{"compound": "Gd₃MgAlS₇", "space_group": "P6₃", "system": "300 K", "method": "r2SCAN", "median heat-carrier MFP [nm]": 45, "v_median of heat-carrying phonons [km/s]": 2.4, "median τ of heat-carrying phonons [ps]": 18}
{"compound": "calcite LuBO₃", "system": "600 K", "method": "r2SCAN", "median heat-carrier MFP [nm]": 23, "v_median of heat-carrying phonons [km/s]": 2.7, "median τ of heat-carrying phonons [ps]": 7.1}
{"compound": "L12 Fe₃Ga", "system": "300 K", "method": "r2SCAN", "median heat-carrier MFP [nm]": 13, "v_median of heat-carrying phonons [km/s]": 2.8, "median τ of heat-carrying phonons [ps]": 4.3}
{"compound": "Rb₂ZnGeSe₄", "space_group": "I4̄2m", "system": "300 K", "method": "r2SCAN+rVV10", "median heat-carrier MFP [nm]": 12, "v_median of heat-carrying phonons [km/s]": 1.7, "median τ of heat-carrying phonons [ps]": 7.2}
{"compound": "CsIn₃", "space_group": "I4̄m2", "system": "300 K", "method": "r2SCAN", "median heat-carrier MFP [nm]": 20, "v_median of heat-carrying phonons [km/s]": 1.4, "median τ of heat-carrying phonons [ps]": 12}
{"compound": "TiAl₂", "space_group": "Cmmm", "system": "600 K", "method": "r2SCAN", "median heat-carrier MFP [nm]": 12, "v_median of heat-carrying phonons [km/s]": 3.6, "median τ of heat-carrying phonons [ps]": 4.1}
{"compound": "CoNi3Si8", "space_group": "Pm-3m", "system": "at 600 K", "method": "r2SCAN", "median heat-carrier MFP [nm]": 15, "v_median of heat-carrying phonons [km/s]": 3.9, "median τ of heat-carrying phonons [ps]": 3.8}
{"compound": "Ti₅Al₂C₃ MAX phase", "system": "300 K", "method": "r2SCAN", "median heat-carrier MFP [nm]": 45, "v_median of heat-carrying phonons [km/s]": 3.4, "median τ of heat-carrying phonons [ps]": 12}
{"compound": "Sr4MgSi2N6", "space_group": "Fddd", "system": "at 600 K", "method": "r2SCAN", "median heat-carrier MFP [nm]": 3.2, "v_median of heat-carrying phonons [km/s]": 2.9, "median τ of heat-carrying phonons [ps]": 1.6}
{"compound": "Cu₂GaAlSe₄", "space_group": "I4̄", "system": "600 K", "method": "r2SCAN", "median heat-carrier MFP [nm]": 97, "v_median of heat-carrying phonons [km/s]": 2.5, "median τ of heat-carrying phonons [ps]": 33}
{"compound": "AlB2-type VB₂", "system": "300 K", "method": "r2SCAN", "median heat-carrier MFP [nm]": 340, "v_median of heat-carrying phonons [km/s]": 6.3, "median τ of heat-carrying phonons [ps]": 47}
{"compound": "Ag2In2GeS6", "space_group": "Cc", "system": "at 300 K", "method": "r2SCAN", "median heat-carrier MFP [nm]": 48, "v_median of heat-carrying phonons [km/s]": 1.7, "median τ of heat-carrying phonons [ps]": 24}